At the r²SCAN+rVV10 with HSE06 band edges level, a vacant Te site in TeSe (P1) (1a (0, 0, 0), allowed μ_i giving the lowest defect ΔH_f) (remark: further charges may be stable) shows a formation energy ΔE_f with the Fermi level at the center of the bandgap of 0.76 eV. At the r²SCAN with HSE06 band edges level, V on In's site in brownmillerite Sr2In2O5 (Ima2) (site 4b at 0.25 0.56 0.03) (remark: further charges may be stable) shows a number of unpaired electrons in the +2 charge state of 0.00 and a number of unpaired electrons in the +1 charge state of 1. At the r²SCAN with HSE06 band edges level, a S atom occupying a Cl lattice site in Ba(NO3)Cl (Pnma) shows a (3+/2+) defect level above the top of the valence band of 0.47 eV, a (3+/2+) defect level below the bottom of the conduction band of 4.43 eV, a (2+/+) defect level above the top of the valence band of 0.94 eV, a (2+/+) defect level below the bottom of the conduction band of 3.96 eV, a (+/0) defect level above the top of the valence band of 2.40 eV and a (+/0) defect level below the bottom of the conduction band of 2.50 eV. At the r2SCAN meta-GGA level, a chemically disordered alloy of V3Se2Te2 (C2/m) shows a mean nearest-neighbour V–Se distance of 2.62 Å and a mean nearest-neighbour V–Te distance of 2.77 Å. At the r²SCAN with HSE06 band edges level, Mg on Cd's site in Mg2CdS3 (Fdd2) (in the growth that favours it most) shows a formation energy ΔE_f with the Fermi level at the center of the bandgap of 0.03 eV. According to r²SCAN with HSE06 band edges, a F atom occupying an O lattice site in orthorhombic perovskite BiInO3 (Pna2_1) (4a (0.17, 0.16, 0.23)) has a 300 K emission peak width (FWHM) for capture of a VBM hole by the 0 charge state of 0.66 eV. According to r2SCAN meta-GGA, the (100) surface of Nb2Co21B6 (Fm-3m) (ending in half a plane of Nb over B) has a surface formation energy of 3.04 J m⁻². At the r²SCAN+rVV10 level, LaHIBr (R3m) shows a shortest La–H distance of 2.40 Å, a shortest La–Br distance of 3.07 Å and a shortest H–I distance of 3.24 Å. According to r2SCAN meta-GGA, a dilute Ag solute in Pd (Fm-3m) (remark: it replaces Pd) has a ΔH_sol (elemental solute reference) of -0.04 eV, a solution energy E_sol at solute saturation of 0.11 eV and a ΔV of 1.9 Å³ per solute atom. According to r²SCAN+U, a (010)-oriented CrP3O9 surface (P2_1/c) (terminated by O over PO) has a depth of empty surface states below the conduction band minimum of 1.08 eV and a tensile surface stress τ averaged over in-plane directions of 0.5 N/m. According to HSE06 hybrid DFT, Fe on Ga's site next to interstitial H in wurtzite GaN (P63mc) has a (+/0) defect level above the top of the valence band of 1.39 eV and a (+/0) defect level below the bottom of the conduction band of 1.80 eV. At the RPA+ on HSE06's orbitals level, migration of the Na interstitial in ordered Hf0.5Zr0.5O2 (ordered ferroelectric, charge state +1) (remark: this method missed its lab check) shows a [1 0 0] migration barrier of 2.16 eV. According to HSE06 hybrid DFT, a N atom occupying an O lattice site in AgCuO2 (C2/m) has a (+/0) defect level above the top of the valence band of 0.06 eV, a (+/0) defect level below the bottom of the conduction band of 0.82 eV, a (0/-) defect level above the top of the valence band of 0.26 eV and a (0/-) defect level below the bottom of the conduction band of 0.63 eV. At the HSE06 hybrid DFT level, a Hf atom occupying a Ga lattice site neighboring a F atom occupying an O lattice site in beta-Ga2O3 (C2/m) shows a total magnetic moment in charge state +2 of 0 μB. According to r2SCAN meta-GGA, a (001)-oriented α-NaNH2 surface (Fddd) (terminated by Na over 2 H, from the bulk band edges) has an electron affinity of 2.76 eV. At the r2SCAN meta-GGA level, a chemically disordered alloy of (Sc0.65In0.35)2Si2O7 (C2/m) shows an alloy formation energy relative to the end members of 2.1 meV/atom, an interaction parameter Ω of 0.051 eV per shared site, a crystallographic density D_x of 3.97 g/cm3 and a volume expansion relative to Vegard's rule of 0.1 %. According to r²SCAN+rVV10 with HSE06 band edges, a vacant Cd site in CdInSbTe (R3m) (remark: further charges may be stable) has a number of unpaired electrons in the -1 charge state of 1 and a number of unpaired electrons in the -2 charge state of 0.00. At the r²SCAN with HSE06 band edges level, an O atom occupying an As lattice site in MgSiAsP (I2_12_12_1) shows a 300 K emission peak width (FWHM) for capture of a VBM hole by the 0 charge state of 0.39 eV. At the HSE06 hybrid DFT level, a Na interstitial in antifluorite Na2Se shows a (+/0) defect level above the top of the valence band of 2.96 eV and a (+/0) defect level below the bottom of the conduction band of 0.09 eV. At the r²SCAN+rVV10 with HSE06 band edges level, a Mg interstitial in ordered Mg0.5Zn0.5Se (Pna2_1) (in the growth regime where the defect forms most readily) (remark: further charges may be stable) shows a formation energy ΔE_f with the Fermi level at the center of the bandgap of 1.57 eV. According to HSE06 hybrid DFT, Cl on O's site in BaZn(BO3)F (P-6) has a (+/0) defect level above the top of the valence band of 4.78 eV, a (+/0) defect level below the bottom of the conduction band of 0.69 eV, a (0/-) defect level above the top of the valence band of 4.85 eV and a (0/-) defect level below the bottom of the conduction band of 0.63 eV. According to HSE06 hybrid DFT, a (103)-oriented stannite Cu2MnSnSe4 surface (terminated by half a layer of Mn over Se, from the bulk band edges) has an electron affinity of 4.77 eV. According to r2SCAN meta-GGA, a neutral vacant Ca site in Ca3IrO6 (R-3) (Ca-rich conditions) has an E_f (unrelaxed) of 9.70 eV and a ΔM_tot of 0.2 μB. According to r2SCAN meta-GGA, the (11-20) surface of Nd(ClO4)3 (P63/m) (ending in O over 2 O, half a plane of Cl2O2, 2 O, Cl, 2 O and Cl, from the bulk band edges) (remark: 4f levels left out) has an electron affinity of 3.54 eV.